Computed values

Sr-Zn-In compound Sr₂ZnIn₂ [C2/m], Li_{Zn}, on 1 of 6 sublattice sites by DFT-HSE06 (remark: doubtful: it includes the strain energy of another functional's geometry) → substitution energy 0.22 eV
MoTa₄SSe₉ [Cm], Sb_{Se} (site 9 of 9), on 1 of 27 sublattice sites by DFT-r2SCAN → density of states within about 0.4 eV of the Fermi level 0.628 states/eV per atom
Ti [P6/mmm], As substituting for Ti (11-fold site), 1 in 36 by DFT-r2SCAN → density of states within about 0.4 eV of the Fermi level 1.043 states/eV per atom
Cu₂CrS₄ (copper chromium sulfide) [I4̄2m] by PBEsol+DMFT → largest lasting moment of a d shell in the paramagnet 0.003 μB, largest instantaneous moment of a d shell 1.848 μB